Simulation summary

(001) Al2Ni surface in Immm, #71, 8.0 Å film; PBEsol; density of states within about 0.2 eV of the Fermi energy: 0.568 states/eV per atom